tetragonal ZrPtAg (#107) / r2SCAN / ε_2^inter(3 eV): 8.9 / ε_2^inter(5 eV): 15
Sr3In8Sn3 (Immm) / r2SCAN / ε_2^inter(0.5 eV): 101 / ε_2^inter(0.75 eV): 80 / ε_2^inter(1 eV): 48 / ε_2^inter(1.25 eV): 37 / ε_2^inter(1.5 eV): 36 / ε_2^inter(2 eV): 27
monoclinic Ag2AuZn7 (#8) / r2SCAN / ε_2^inter(3 eV): 11 / ε_2^inter(5 eV): 2.9
tetragonal HfPt9Al2 (#123) / r2SCAN / ε_2^inter(3 eV): 20 / ε_2^inter(5 eV): 9.2
tetragonal HfZrTiNb (#99) / r2SCAN / ε_2^inter(0.5 eV): 69 / ε_2^inter(0.75 eV): 60 / ε_2^inter(1 eV): 55 / ε_2^inter(1.25 eV): 38 / ε_2^inter(1.5 eV): 29 / ε_2^inter(2 eV): 24
CaMgPdGe2 (I-4m2) / r2SCAN / ε_2^inter(3 eV): 12 / ε_2^inter(5 eV): 8.2
Sc2Os5B4 (Pbam) / r2SCAN / ε_2^inter(3 eV): 24 / ε_2^inter(5 eV): 15
cubic LaEuCoH6 (#216) / r2SCAN / ε_2^inter(0.5 eV): 12 / ε_2^inter(0.75 eV): 8.5 / ε_2^inter(1 eV): 8.3 / ε_2^inter(1.25 eV): 7.3 / ε_2^inter(1.5 eV): 4.5 / ε_2^inter(2 eV): 5.7
Ta3V8Al (P3m1) / r2SCAN / ε_2^inter(0.5 eV): 112 / ε_2^inter(0.75 eV): 69 / ε_2^inter(1 eV): 52 / ε_2^inter(1.25 eV): 41 / ε_2^inter(1.5 eV): 35 / ε_2^inter(2 eV): 30
monoclinic Ti4CN (#14) / r2SCAN / ε_2^inter(0.5 eV): 27 / ε_2^inter(0.75 eV): 23 / ε_2^inter(1 eV): 21 / ε_2^inter(1.25 eV): 22 / ε_2^inter(1.5 eV): 19 / ε_2^inter(2 eV): 17
orthorhombic LaPd5Ge2 (#71) / r2SCAN / ε_2^inter(3 eV): 10 / ε_2^inter(5 eV): 6.3
hexagonal lanthanum aluminum germanide (LaAlGe) (#187) / r2SCAN / ε_2^inter(3 eV): 13 / ε_2^inter(5 eV): 9.8